Within rev-vdW-DF2, the NiAl(100) slab with one Ti atom substituted at the Ni site 1.4 Å below its Al-terminated surface (remark: this method missed its lab check on pure metals; metastable, as a structure with a displaced host atom lies lower) is found to have a ΔE_seg (this site minus the equivalent site at 4.3 Å depth) of -0.68 eV.